DFT results

## Bi₅V₂O₁₂ in C2, No. 5
r²SCAN+U results
me*: 13.00 mₑ

## BaAlF5 in P212121
DFT (r2SCAN) results
me*: 0.50 mₑ